Simulation summary

| formula | space group | theory | reflection dip wavelength λ_dip [nm] | dip reflectance [%] |
|---|---|---|---|---|
| ZrTi₂V | P4/mmm, #123 | DFT (r2SCAN) | 520 | 50 |
| strontium pernitride | I4/mmm, #139 | DFT (r2SCAN) | 540 | 41 |
| SrMg2Au2Zn2 | R-3m | DFT (r2SCAN) | 500 | 48 |
| Sc₃RuAl₃Si₂ | P-62m, #189 | DFT (r2SCAN) | 540 | 44 |
| Ti₇NbN₈ | Fm-3m, #225 | DFT (r2SCAN) | 410 | 11 |
| Tb5NiPb3 | P63/mcm | DFT (r2SCAN) | 570 | 43 |
| Pr₂Pd₂Pb | P4/mbm, #127 | DFT (r2SCAN) | 560 | 45 |
| Ti₃CoNi₂ | P4/mmm, #123 | DFT (r2SCAN) | 640 | 39 |